With harmonic transition-state theory on rev-vdW-DF2, we obtain for the reaction SiN(CH3)2* → N(CH3)2* + Si* on Ni/Si-terminated NiSi(010) (axes b < a < c) (remark: this method missed its lab check on barriers) a 200 °C forward rate constant, log10(k/s⁻¹) of 11.0, a 300 °C forward rate constant, log10(k/s⁻¹) of 11.4, a 400 °C forward rate constant, log10(k/s⁻¹) of 11.7 and a lg(k_rev/s⁻¹) at 300 °C, site-normalised, unit coverages of 11.8. Calculations on the reaction SiH(CH3)3* → SiH(CH3)2* + CH3* on Ir(111) precovered with 11.6 F per nm² (1.03 nm² cell) with harmonic transition-state theory on r2SCAN+rVV10//rev-vdW-DF2 (remark: the same calculation in rev-vdW-DF2 missed its lab check on clean surfaces' barriers; an adsorbed state may be short-lived; only an estimate, as no saddle converged; may be too fast, as any rise to the separated fragments isn't counted) yield a 200 °C forward rate constant, log10(k/s⁻¹) of 6.5, a 300 °C forward rate constant, log10(k/s⁻¹) of 7.2 and a 400 °C forward rate constant, log10(k/s⁻¹) of 7.8. Calculations on the reaction Ru(hfac)2(CO)2* → Ru(CF3C(O)CC(CF3)O)(hfac)(CO)2* + H* on Ru(0001) precovered with 13.2 Al per nm² (1.59 nm² cell, hfac: hexafluoroacetylacetonate) with harmonic transition-state theory on optB88-vdW//rev-vdW-DF2 (remark: the same calculation in rev-vdW-DF2 missed its lab check on clean surfaces' barriers; the surface itself rearranges; an adsorbed state may be short-lived; the barrier may be too high, as the path starts above the reactants' lowest state; the layer rearranges into a higher form than its reference, and a lower one may exist; the search may have missed a lower arrangement of the layer; may be too fast, as any rise to the separated fragments isn't counted) yield a 200 °C forward rate constant, log10(k/s⁻¹) of -2.7, a 300 °C forward rate constant, log10(k/s⁻¹) of 0.0 and a 400 °C forward rate constant, log10(k/s⁻¹) of 1.9. With harmonic transition-state theory on RPBE//rev-vdW-DF2, we obtain for the reaction C2H5* → C2H4* + H* on Rh(100) a 200 °C forward rate constant, log10(k/s⁻¹) of 10.3, a 300 °C forward rate constant, log10(k/s⁻¹) of 10.8, a 400 °C forward rate constant, log10(k/s⁻¹) of 11.1 and a lg(k_rev/s⁻¹) at 300 °C, site-normalised, unit coverages of 7.4. Calculations on cleavage of hydrogen from surface-bound CH2CCHC(CH2)O, with CH2C(O)CHCCH and H both staying adsorbed, on NiAl(100) terminated by aluminum with harmonic transition-state theory on r2SCAN+rVV10//rev-vdW-DF2 (remark: the same calculation in rev-vdW-DF2 missed its lab check on barriers) yield a 200 °C forward rate constant, log10(k/s⁻¹) of 6.7, a 300 °C forward rate constant, log10(k/s⁻¹) of 7.8, a 400 °C forward rate constant, log10(k/s⁻¹) of 8.6 and a lg(k_rev/s⁻¹) at 300 °C, site-normalised, unit coverages of 4.1. Calculations on the surface step MoO2F2* + B* → MoO2F* + BF* on an Mo(110) slab carrying 23.2 preadsorbed B atoms per nm² (1.12 nm² cell) with harmonic transition-state theory on optB88-vdW//rev-vdW-DF2 (remark: the same calculation in rev-vdW-DF2 missed its lab check on clean surfaces' barriers; may be too fast, as any rise to the separated fragments isn't counted) yield a log10 k_fwd (s⁻¹ per site, unit coverages) at 200 °C of 0.0, a log10 k_fwd (s⁻¹ per site, unit coverages) at 300 °C of 2.2 and a log10 k_fwd (s⁻¹ per site, unit coverages) at 400 °C of 3.8. With harmonic transition-state theory on rev-vdW-DF2, we obtain for SiH3CH3(ads) → CH3(ads) + SiH3(ads) on Mo5Si3(110) with Si termination (remark: this method missed its lab check on barriers; it probably has a faster way to split) a 200 °C forward rate constant, log10(k/s⁻¹) of -5.9, a 300 °C forward rate constant, log10(k/s⁻¹) of -2.7, a 400 °C forward rate constant, log10(k/s⁻¹) of -0.4, a lg(k_rev/s⁻¹) at 300 °C, site-normalised, unit coverages of -4.1 and a base-10 logarithm of the reactive sticking coefficient at 300 °C of -8.5. With harmonic transition-state theory on optB88-vdW//rev-vdW-DF2, we obtain for the reaction Ru(chd)(CO)3* → Ru(cyclo[CH2CHCHCHCHCH])(CO)3* + H* on Al-terminated RuAl(100) precovered with 4.3 C2H5 per nm² (1.61 nm² cell, chd: 1,3-cyclohexadiene) (remark: the same calculation in rev-vdW-DF2 missed its lab check on clean surfaces' barriers; the barrier may be too high, as the path starts above the reactants' lowest state; no saddle was found on the path; may be too fast, as any rise to the separated fragments isn't counted) a 200 °C forward rate constant, log10(k/s⁻¹) of -8.2, a 300 °C forward rate constant, log10(k/s⁻¹) of -4.6, a 400 °C forward rate constant, log10(k/s⁻¹) of -2.1 and a log10 of the reactive sticking coefficient at 300 °C, neglecting site blocking by the layer of -15.3. Calculations on the dissociation of adsorbed SiH3Cl into adsorbed SiH3 and Cl on F-covered, Si-terminated tetragonal WSi2(112) (16.9 F nm⁻²) (1.24 nm² cell) with harmonic transition-state theory on RPBE//rev-vdW-DF2 (remark: the surface itself rearranges; the layer has a lower arrangement that the search missed; the layer rearranges into a higher form than its reference, and a lower one may exist; may include a further rebuilding of the surface; the reactant is unbound in this method, so this means little) yield a 200 °C forward rate constant, log10(k/s⁻¹) of -44.2, a 300 °C forward rate constant, log10(k/s⁻¹) of -34.5 and a 400 °C forward rate constant, log10(k/s⁻¹) of -27.7. With harmonic transition-state theory on RPBE//rev-vdW-DF2, we obtain for the elementary step CH2CCH* → CH2CC* + H* on the Al/Cu-terminated η2-CuAl(001) surface, with cell axes ordered b < c < a a 200 °C forward rate constant, log10(k/s⁻¹) of 0.7, a 300 °C forward rate constant, log10(k/s⁻¹) of 2.9, a 400 °C forward rate constant, log10(k/s⁻¹) of 4.5 and a lg(k_rev/s⁻¹) at 300 °C, site-normalised, unit coverages of 7.4. With harmonic transition-state theory on RPBE//rev-vdW-DF2, we obtain for the reaction SiF* → F* + Si* on Si-terminated ZrSi2(021) (axes c < a < b) a 200 °C forward rate constant, log10(k/s⁻¹) of -0.6, a 300 °C forward rate constant, log10(k/s⁻¹) of 1.7, a 400 °C forward rate constant, log10(k/s⁻¹) of 3.3 and a lg(k_rev/s⁻¹) at 300 °C, site-normalised, unit coverages of 3.2. Calculations on the reaction Pt(PF3)2* → Pt(PF3)* + PF3* on Si-terminated PtSi(011) (axes b < a < c) precovered with 10.1 Si per nm² (1.58 nm² cell) with harmonic transition-state theory on rev-vdW-DF2 (remark: this method missed its lab check on clean surfaces' barriers) yield a 200 °C forward rate constant, log10(k/s⁻¹) of 8.4, a 300 °C forward rate constant, log10(k/s⁻¹) of 9.3, a 400 °C forward rate constant, log10(k/s⁻¹) of 9.9 and a lg(k_rev/s⁻¹) at 300 °C, site-normalised, unit coverages of 9.8. Calculations on the reaction MoH2Cp2* → MoH2(cyclo[CCHCHCHCH])(Cp)* + H* on Si-terminated tetragonal MoSi2(112) precovered with 19.4 Mo per nm² (1.65 nm² cell) with harmonic transition-state theory on RPBE//rev-vdW-DF2 (remark: an adsorbate's ring lies on the surface, and has nearly left its metal; an adsorbed state may be short-lived; may be too fast, as any rise to the separated fragments isn't counted) yield a 200 °C forward rate constant, log10(k/s⁻¹) of 6.5, a 300 °C forward rate constant, log10(k/s⁻¹) of 7.6 and a 400 °C forward rate constant, log10(k/s⁻¹) of 8.3. Calculations on the reaction H2* → 2 H* on Si-terminated C54-TiSi2(111) precovered with 10.3 Cl per nm² (1.36 nm² cell) with harmonic transition-state theory on r2SCAN+rVV10//rev-vdW-DF2 (remark: the same calculation in rev-vdW-DF2 missed its lab check on clean surfaces' barriers; the surface itself rearranges; the layer rearranges into a lower form than its reference; an adsorbed state may be short-lived; the layer has a lower arrangement that the search missed; the barrier may be far too high, as the path may not begin at the reactant's lowest pose; counts from the reactant's rearranged layer; the top may be too high, as its layer is in a higher form than the reactant's; may include a further rebuilding of the surface) yield a 200 °C forward rate constant, log10(k/s⁻¹) of 5.8, a 300 °C forward rate constant, log10(k/s⁻¹) of 6.5 and a 400 °C forward rate constant, log10(k/s⁻¹) of 6.9. Calculations on the reaction HCl* → Cl* + H* on Ru/Si-terminated CsCl-type RuSi(110) precovered with 6.2 P per nm² (0.97 nm² cell) with harmonic transition-state theory on r2SCAN+rVV10//rev-vdW-DF2 (remark: the same calculation in rev-vdW-DF2 missed its lab check on clean surfaces' barriers) yield a 200 °C forward rate constant, log10(k/s⁻¹) of 8.5, a 300 °C forward rate constant, log10(k/s⁻¹) of 9.0, a 400 °C forward rate constant, log10(k/s⁻¹) of 9.4 and a base-10 logarithm of the reactive sticking coefficient at 300 °C of -2.8. With harmonic transition-state theory on r2SCAN+rVV10//rev-vdW-DF2, we obtain for the reaction CoH(PF3)4* → CoH(PF3)3* + PF3* on Co/Si-terminated CoSi(100) precovered with 2.6 N(CH3)2 per nm² (1.56 nm² cell) (remark: the same calculation in rev-vdW-DF2 missed its lab check on clean surfaces' barriers; it may split as it lands; the energy of spin polarization is rev-vdW-DF2's; only an estimate, as no saddle converged; the slab's lower magnetic state isn't used; may be too fast, as any rise to the separated fragments isn't counted) a 200 °C forward rate constant, log10(k/s⁻¹) of 2.1, a 300 °C forward rate constant, log10(k/s⁻¹) of 3.7 and a 400 °C forward rate constant, log10(k/s⁻¹) of 4.8. With harmonic transition-state theory on RPBE//rev-vdW-DF2, we obtain for CH2ICH(a) → CH2CH(a) + I(a) on the W(110) facet (remark: the saddle is mainly another motion than the bond's breaking) a 200 °C forward rate constant, log10(k/s⁻¹) of 12.0, a 300 °C forward rate constant, log10(k/s⁻¹) of 12.0, a 400 °C forward rate constant, log10(k/s⁻¹) of 12.0 and a lg(k_rev/s⁻¹) at 300 °C, site-normalised, unit coverages of -8.6. With harmonic transition-state theory on optB88-vdW//rev-vdW-DF2, we obtain for AlH(CH3)2Cl(ads) → AlH(CH3)Cl(ads) + CH3(ads) on Ni2Al3(10-11) with Al termination (remark: the same calculation in rev-vdW-DF2 missed its lab check on barriers) a 200 °C forward rate constant, log10(k/s⁻¹) of 7.8, a 300 °C forward rate constant, log10(k/s⁻¹) of 8.5, a 400 °C forward rate constant, log10(k/s⁻¹) of 9.0 and a lg(k_rev/s⁻¹) at 300 °C, site-normalised, unit coverages of 3.9.